First-principles data

With transition-state theory on rev-vdW-DF2//r²SCAN+rVV10, we obtain for SiH4 adsorbed on Si(100) (2×1) reconstructed surface with every dimer atom capped by one H (A = 1.18 nm² per cell) (remark: not checked against measurements) a log10(k_des/s⁻¹) for molecular desorption at 150 °C of 12.7, a log10(k_des/s⁻¹) for molecular desorption at 250 °C of 13.0, a log10(k_des/s⁻¹) for molecular desorption at 350 °C of 13.1 and a log10(k_des/s⁻¹) for molecular desorption at 450 °C of 13.2.
Calculations on the Ta_Zn defect in zincite (ZnO) (Δμi = 0 for all elements, relative to the elemental phases) with rev-vdW-DF2 with HSE06 band edges (remark: an unsure finite-size correction; not checked against measurements) yield an E_form (EF at midgap) of -3.64 eV and a ground-state defect charge for EF − EV = Eg/2 of 3 e.